Simulation summary

Crystal  Case  Theory  Remark  Result
O vacancy in a sandwich of monoclinic HfO2(001) between Ti3AlC(001) electrodes  7.5 Å from the electrode's outer plane at interface 2, in the monoclinic HfO2, at a site bonded to 3 Hf, 7.5×10¹³ per cm²  r2SCAN  one site in one model  charge state adopted at the electrode's Fermi energy 0.00 e; electron transfer to the electrode from the defect (QTAIM/Bader), number of electrons 0.00; d_min(Hf–Hf) across the vacancy 3.30 Å
oxygen vacancy defect in an amorphous Ta2O5 capacitor with top and bottom TiN(001) electrodes and 5.2 more oxygen atoms per nm²  10.5 Å from the electrode's outer plane at interface 1, in the amorphous Ta2O5, at a site bonded to 2 Ta, 8.6×10¹³ per cm²  LAK  one site in one model  charge state adopted at the electrode's Fermi energy 2 e; electron transfer to the electrode from the defect (QTAIM/Bader), number of electrons 0.60
N replacing O in the TiN(001) / a-HfO2 / TiN(001) stack with 5.2 O atoms per nm² in excess  4.7 Å from the electrode's outer plane at interface 1, in the amorphous HfO2, at a site bonded to 3 Hf, 8.6×10¹³ per cm²  LAK  one site in one model  charge state adopted at the electrode's Fermi energy -1 e; electron transfer to the electrode from the defect (QTAIM/Bader), number of electrons -0.32; Q_Bader(N) -1.79 e
Al site occupied by La in a stack of amorphous Al2O3 between two TaN(001) contacts with an extra 4.8 O per nm²  8.6 Å from the electrode's outer plane at interface 2, in the amorphous Al2O3, at a site bonded to 4 O, 8.0×10¹³ per cm²  r2SCAN  one site in one model; the defect moves or rebonds away from this site  charge state adopted at the electrode's Fermi energy 0.00 e; electron transfer to the electrode from the defect (QTAIM/Bader), number of electrons 0.03; Q_Bader(La) 2.13 e; d(La–O), shortest bond of the La atom 2.21 Å
lanthanum substituted for hafnium in a stack of orthorhombic Hf0.5Zr0.5O2 sandwiched between TiN(111) electrodes with 5.6 extra oxygen atoms per square nanometer  7.7 Å from the electrode's outer plane at interface 1, in the orthorhombic Hf0.5Zr0.5O2, at a site bonded to 7 O, 6.3×10¹³ per cm²  HSE06  one site in one model; includes a false magnetism of the electrode  charge state adopted at the electrode's Fermi energy -1 e; electron transfer to the electrode from the defect (QTAIM/Bader), number of electrons -0.46; d(La–O), shortest bond of the La atom 2.25 Å; Q_Bader(La) 2.18 e
N on O's site in a stack of monoclinic HfO2(010) between Mo(110) electrodes with 5.6 more O per nm²  9.9 Å from the electrode's outer plane at interface 1, in the monoclinic HfO2, at a site bonded to 3 Hf, 9.4×10¹³ per cm²  r2SCAN  one site in one model  charge state adopted at the electrode's Fermi energy -1 e; electron transfer to the electrode from the defect (QTAIM/Bader), number of electrons -0.37; Q_Bader(N) -1.67 e; d(N–Hf), shortest bond of the N atom 1.98 Å
interstitial O in a TaC(001)/m-HfO2(001)/TaC(001) stack  7.9 Å from the electrode's outer plane at interface 1, in the monoclinic HfO2, 7.5×10¹³ per cm²  HSE06  one site in one model; the defect moves or rebonds away from this site  charge state adopted at the electrode's Fermi energy -2 e; electron transfer to the electrode from the defect (QTAIM/Bader), number of electrons -0.83; d(O–Hf), shortest bond of the O atom 2.03 Å; Q_Bader(O) -1.35 e
O vacancy in monoclinic ZrO2(010) stack with TiN(001) electrodes and 5.5 extra O per nm²  7.1 Å from the electrode's outer plane at interface 2, in the monoclinic ZrO2, at a site bonded to 4 Zr, 9.2×10¹³ per cm²  HSE06  one site in one model; another charge is nearly as low  charge state adopted at the electrode's Fermi energy 1 e; electron transfer to the electrode from the defect (QTAIM/Bader), number of electrons 0.39; d_min(Zr–Zr) across the vacancy 3.61 Å
N_O substitution in the Mo(110)/amorphous SiO2/Mo(110) sandwich containing 1.8 extra O per nm²  8.9 Å from the electrode's outer plane at interface 1, in the amorphous SiO2, at a site bonded to 2 Si, 8.9×10¹³ per cm²  HSE06  one site in one model  charge state adopted at the electrode's Fermi energy -1 e; electron transfer to the electrode from the defect (QTAIM/Bader), number of electrons -0.45; d(N–Si), shortest bond of the N atom 1.6 Å; Q_Bader(N) -2.33 e
interstitial H in a stack of amorphous Al2O3 between Mo(110) electrodes with 6.2 more O per nm²  6.8 Å from the electrode's outer plane at interface 1, in the amorphous Al2O3, 8.9×10¹³ per cm²  r2SCAN  one site in one model  charge state adopted at the electrode's Fermi energy -1 e; electron transfer to the electrode from the defect (QTAIM/Bader), number of electrons -0.45; Q_Bader(H) -0.75 e; d(H–Al), shortest bond of the H atom 1.59 Å
V_O in an a-HfO2 stack with W(110) electrodes on both sides and 6.2 excess O/nm²  5.6 Å from the electrode's outer plane at interface 2, in the amorphous HfO2, at a site bonded to 4 Hf, 8.8×10¹³ per cm²  HSE06  one site in one model; only metastable here  charge state adopted at the electrode's Fermi energy 0.00 e; electron transfer to the electrode from the defect (QTAIM/Bader), number of electrons 0.01; d_min(Hf–Hf) across the vacancy 3.04 Å
La_Al point defect in a-Al2O3 sandwiched by Ru(0001) contacts  8.9 Å from the electrode's outer plane at interface 2, in the amorphous Al2O3, at a site bonded to 4 O, 10.5×10¹³ per cm²  LAK  one site in one model; the defect moves or rebonds away from this site  charge state adopted at the electrode's Fermi energy 0.00 e; electron transfer to the electrode from the defect (QTAIM/Bader), number of electrons 0.08; Q_Bader(La) 2.22 e